Simulation summary

Task: estimate the r2SCAN meta-GGA result for a neutral N self-interstitial (N(i)) in C2Hf2N3Zr3 (Cm, No. 8) (calculated in a cell of 30 atoms).
Answer: largest atomic shift in the host crystal 0.177 Å

Task: estimate the DFT (PBEsol) result for a neutral S self-interstitial (S(i)) in CeCuOS (P4/nmm, No. 129) (calculated in a cell of 32 atoms).
Answer: largest atomic shift in the host crystal 0.959 Å

Q: What does r2SCAN meta-GGA give for neutral Rh on the Sc site (Rh(Sc)) (14-fold site) in RhSc6Te2 (P31m, No. 157) (calculated in a cell of 27 atoms)?
A: The largest atomic shift in the host crystal is 0.302 Å.

Q: What does r²SCAN+D3(BJ) give for the neutral Cu interstitial (Cu(i)) in AsNbO4 (P-1, No. 2) (calculated in a cell of 36 atoms)?
A: The largest atomic shift in the host crystal is 0.126 Å.

Q: What does r2SCAN meta-GGA give for the neutral N interstitial (N(i)) in Ca2Ni3Pt (R-3m, No. 166) (calculated in a cell of 24 atoms)?
A: The largest atomic shift in the host crystal is 0.281 Å.

Q: What does r2SCAN meta-GGA give for a neutral Li interstitial in RbScCr2O8 (C2/m) (36-atom cell)?
A: The largest atomic shift in the host crystal is 0.262 Å.

Task: estimate the r2SCAN meta-GGA result for a neutral Ag self-interstitial (Ag(i)) in Ag14GaSn (Amm2, No. 38) (calculated in a cell of 32 atoms).
Answer: largest atomic shift in the host crystal 2.123 Å

Task: estimate the rVV10 result for a neutral Ga self-interstitial (Ga(i)) in ordered In0.5Ga0.5S0.375Se0.625 (P3m1, No. 156) (calculated in a cell of 48 atoms).
Answer: largest atomic shift in the host crystal 0.422 Å

Task: estimate the r2SCAN meta-GGA result for the neutral C interstitial (C(i)) in Ga2Mg2Pt3 (R-3m, No. 166) (calculated in a cell of 28 atoms).
Answer: largest atomic shift in the host crystal 0.248 Å

Task: estimate the r2SCAN meta-GGA result for a neutral C self-interstitial (C(i)) in CCr2N3W2 (P-6m2, No. 187) (calculated in a cell of 32 atoms) (remark: doubtful: the result may have an error that comes from the set-up or the analysis).
Answer: largest atomic shift in the host crystal 1.562 Å

Q: What does r2SCAN meta-GGA give for the neutral H interstitial (H(i)) in ordered Hf0.2Zr0.2Ti0.6N (R3m, No. 160) (calculated in a cell of 40 atoms)?
A: The largest atomic shift in the host crystal is 0.128 Å.

Task: estimate the r2SCAN meta-GGA result for a neutral H interstitial in CaIn2SnO6 (R3) (30-atom cell).
Answer: largest atomic shift in the host crystal 0.509 Å

Task: estimate the DFT (PBEsol) result for a neutral S vacancy (6-fold site) in KThCuS3 (Cmcm) (36-atom cell).
Answer: largest atomic shift in the host crystal 0.058 Å

Task: estimate the r2SCAN meta-GGA result for the neutral N interstitial (N(i)) in C3Nb2Ta4 (P31m, No. 157) (calculated in a cell of 27 atoms).
Answer: largest atomic shift in the host crystal 0.155 Å

Q: What does r2SCAN meta-GGA give for the neutral O vacancy (V(O)) in LaO6OsRa2 (Fm-3m, No. 225) (calculated in a cell of 30 atoms) (remark: not the ground state)?
A: The largest atomic shift in the host crystal is 0.101 Å.

Q: What does DFT (PBEsol) give for the neutral La vacancy (V(La)) (14-fold site) in La4Mg3 (P2/m, No. 10) (calculated in a cell of 28 atoms)?
A: The largest atomic shift in the host crystal is 1.431 Å.

Task: estimate the r2SCAN meta-GGA result for neutral Zn on the vanadium site (Zn(V)) in NV3Zn2 (P4132, No. 213) (calculated in a cell of 24 atoms).
Answer: largest atomic shift in the host crystal 0.128 Å

Q: What does r2SCAN meta-GGA give for a neutral H interstitial in K2GeCl6 (I4/m) (36-atom cell)?
A: The largest atomic shift in the host crystal is 0.641 Å.

Task: estimate the r2SCAN meta-GGA result for a neutral Sb self-interstitial (Sb(i)) in Cs2HSbSn (P-1, No. 2) (calculated in a cell of 30 atoms).
Answer: largest atomic shift in the host crystal 1.603 Å

Task: estimate the r2SCAN meta-GGA result for the neutral Sc vacancy (Vac(Sc)) in Ge2NSc2V2 (I4/mmm, No. 139) (calculated in a cell of 35 atoms).
Answer: largest atomic shift in the host crystal 0.088 Å

Q: What does DFT (PBEsol) give for a neutral H self-interstitial (H(i)) in Engel's salt (KMgH9C2O10) (calculated in a cell of 46 atoms)?
A: The largest atomic shift in the host crystal is 0.281 Å.

Q: What does rVV10 give for the neutral O interstitial (O(i)) in PSb (P-1, No. 2) (calculated in a cell of 36 atoms)?
A: The largest atomic shift in the host crystal is 0.314 Å.

Q: What does r2SCAN meta-GGA give for a neutral S self-interstitial (S(i)) in C3NS3Sc8 (R-3m, No. 166) (calculated in a cell of 30 atoms)?
A: The largest atomic shift in the host crystal is 0.032 Å.

Q: What does r2SCAN meta-GGA give for a neutral Au self-interstitial (Au(i)) in AuCu2Sn3 (P-3m1, No. 164) (calculated in a cell of 36 atoms)?
A: The largest atomic shift in the host crystal is 0.380 Å.